{"compound": "indium antimonate", "space_group": "Cmmm", "method": "r²SCAN", "atomic volume [A^3/atom]": 12.3}
{"compound": "barium rhodium fluoride (Ba₈Rh₂F)", "space_group": "C2/m", "method": "r2SCAN+rVV10", "atomic volume [A^3/atom]": 45.0}
{"compound": "La-Ir-Ga compound La₃Ir₂Ga₃", "space_group": "C2/m", "method": "r²SCAN", "atomic volume [A^3/atom]": 24.0}
{"compound": "strontium neptunium oxide (Sr₂NpO₅)", "space_group": "C2/c", "method": "r²SCAN", "atomic volume [A^3/atom]": 16.1}
{"compound": "cesium indium titanium bromide (Cs₂InTiBr₆)", "space_group": "C2/m", "method": "r2SCAN+U+rVV10", "atomic volume [A^3/atom]": 37.7}
{"compound": "CuAuAl2Te4", "space_group": "Pmn21", "method": "r2SCAN+rVV10", "atomic volume [A^3/atom]": 28.2}
{"compound": "zirconium antimonide (Zr₄Sb₃)", "space_group": "I-43d", "method": "r²SCAN", "atomic volume [A^3/atom]": 23.0}
{"compound": "potassium lead vanadium chloride (K₂PbVCl₆)", "space_group": "P-1", "method": "r2SCAN+U+rVV10", "atomic volume [A^3/atom]": 27.7}
{"compound": "Fe4NiIr7", "space_group": "P-3m1", "method": "r²SCAN", "atomic volume [A^3/atom]": 13.4}
{"compound": "Mg-Pt-In compound Mg₃Pt₂In", "space_group": "Cmmm", "method": "r²SCAN", "atomic volume [A^3/atom]": 17.3}
{"compound": "Cd₂GeSe₄", "space_group": "I-42m", "method": "r2SCAN+rVV10", "atomic volume [A^3/atom]": 27.9}
{"compound": "Ni9Al3C", "space_group": "P4/mmm", "method": "r²SCAN", "atomic volume [A^3/atom]": 10.8}
{"compound": "Y-Zn-Al compound Y₂Zn₃Al", "space_group": "Imm2", "method": "r²SCAN", "atomic volume [A^3/atom]": 21.0}
{"compound": "Zr-Zn-Al compound Zr₃ZnAl", "space_group": "Cmcm", "method": "r²SCAN", "atomic volume [A^3/atom]": 20.0}
{"compound": "Ba-Pt-Sn compound BaPtSn₂", "space_group": "Cmcm", "method": "r²SCAN", "atomic volume [A^3/atom]": 27.6}
{"compound": "Ba₇Ca₂Mn₃V₂O₂₀", "space_group": "R-3m", "method": "r2SCAN+U", "atomic volume [A^3/atom]": 14.9}